[PBE+U] BaPbTi₂O₆ in P4/mmm, same cell size and shape as BaPbZr₂O₆ (remark: doubtful): mean electron effective mass = 0.84 m_e
[MACE-MPA-0 (machine-learned potential)] Pd₃CoSe₂Te₂ in P3m1, +1.2% (0001) biaxial strain: energy relative to the unstrained cell = 2.115 meV/atom, mean in-plane stress, positive in tension = 1.465 GPa
[PBE] CsH₂AsO₄ in P2₁: elastic Debye temperature = 190.8 K
[PBE] FePtGe₂ in P2₁, +2.4% (001) biaxial strain: volume = 15.2 Å³/atom
[PBE+D3(BJ)] nevskite (BiSe): lattice constant a = 4.219 Å, lattice constant c = 22.70 Å, density = 8.201 g/cm³, mean distance to the nearest neighbour = 2.935 Å, shortest distance from Bi to another atom = 2.872 Å; vs experiment: a = 5.99 Å (298 K), density = 8.31 g/cm³ (nevskite)
[LDA] Ru₂Co in C2/c, same cell size and shape as Ru₂Rh (remark: doubtful): net magnetic moment = 0.30 μB/atom
[HSE06@PBE] Mg₂PCl in R3m: computed band gap = 1.06 eV
[PBEsol] ZrRuCo₅Ge₆ in Cmm2, +3% (010) biaxial strain: density of states within about 0.4 eV of the Fermi level = 0.852 states/eV per atom, energy relative to the unstrained cell = 26.85 meV/atom, mean in-plane stress, positive in tension = 9.995 GPa